Simulation summary

We ran PBEsol on C6 Ge1 Si5 (No. 156) (lattice parameters set to SnSi5C6 values) and found that its theoretical direct gap Eg,dir is 3.013 eV.